harmonic transition-state theory on optB88-vdW//rev-vdW-DF2 predicts that the reaction Ru(C6H6)(tmm)* → Ru(tmm)* + C6H6* on Ru(0001) precovered with 10.1 O per nm² (1.59 nm² cell, tmm: trimethylenemethane) (remark: the same calculation in rev-vdW-DF2 missed its lab check on clean surfaces' barriers; the path may rise further; only an estimate, as no saddle converged; may be too fast, as any rise to the separated fragments isn't counted) has a log10 of the rate constant of the forward reaction in s⁻¹ at 200 °C of 6.3, a log10 of the rate constant of the forward reaction in s⁻¹ at 300 °C of 7.5, a log10 of the rate constant of the forward reaction in s⁻¹ at 400 °C of 8.3 and a base-10 logarithm of the reaction probability per incident gas molecule at 300 °C, if not blocked by the layer of -0.3.
r2SCAN meta-GGA gives the point defect N_{i} in zinc-blende indium monophosphide in F-43m, #216 (charge state q = 0, spin S = 1/2) (remark: rough, as an atom is too loosely held to be harmonic) an on-site force constant of N along the softest direction of 1.3 eV/Å², a N self-force constant in the principal direction of intermediate stiffness of 15.5 eV/Å² and a maximum principal value of the onsite force-constant tensor Φ_ii of the nitrogen atom of 33.8 eV/Å².
ωB97M-V/SMD//B3LYP-D4 predicts that Si-Br hydrolysis (aq., H3PO4-assisted, Si(SiH3)3-Br cluster for post-halogen-etch Si) (extra explicit waters: 3, etchant: 1 M, mechanism: associative) (remark: this method missed its lab check; another of the molecules may react from a side branch more easily; rough, as its top isn't a saddle) has a continuum solvation correction ΔΔG_solv to the free-energy barrier at 25 °C of 12.0 kJ/mol, a ΔZPVE term in ΔG‡ (25 °C) of 6.7 kJ/mol, a thermal enthalpy term in the activation free energy at 25 °C of -0.6 kJ/mol and an entropic contribution (−TΔS‡) to the Gibbs free energy of activation at 25 °C of 57.9 kJ/mol.
rev-vdW-DF2 predicts that the reaction Si2Cl6* → 2 SiCl3* on Ni-terminated δ-Ni2Si(100) (axes b < a < c) precovered with 3.8 Cl per nm² (1.05 nm² cell) (remark: this method missed its lab check on clean surfaces' barriers; the barrier may be too high, as the path starts above the reactants' lowest state; the surface itself rearranges; the layer rearranges into a higher form than its reference, and a lower one may exist; only an estimate, as no saddle converged; the clean surface's value is doubtful) has a coverage-induced shift of the transition-state energy from its clean-surface value, both relative to the gas phase of 0.06 eV.